DFT results

When the initial uptake of tricarbonyl(trimethylenemethane)ruthenium after the inhibitor pyridine (100 Pa; a layer with a one-molecule gap in each cell wherever it stays) on clean C54 TiSi2(001) versus amorphous SiO2 with 4.1 OH groups per nm² (precursor partial pressure 10 Pa) is calculated with transition-state theory on r²SCAN+rVV10 (no better than guessing on published processes) (remark: this method missed its lab check on sticking probabilities; first steps on ideal surfaces, not a film's selectivity; one patch of a glass that a learned potential made; the reference surface relaxed to a lower form; the slab has a lower form; this approach missed its lab check on selectivity; uptake on TiSi2(001) is rough), the log10 of the uptake rate on TiSi2(001) over that on SiO2 (150 °C) is -15.2.